According to r2SCAN, Sc3InS6 [C2/c] has a modulus of rigidity of 35 GPa and an E of 87 GPa. According to r2SCAN, Ca2AsO3N [Pnma] has a V/N of 13.6 A^3/atom. At the r2SCAN level, TiIrCu [P63/mmc] shows a magnetic moment per atom of 0.00 μB per atom. According to r2SCAN, Ba3HfTa4O15 [P4/mbm] has a computed VBM–CBM gap of 2.78 eV.